Calculated properties

PET-OMAD-S (machine-learned potential) predicts that L12 PdCu3 (Pm-3m) (+2% biaxial strain in the (111) plane) has a lowest optical phonon at the zone centre (negative if imaginary) of 126.6 cm⁻¹.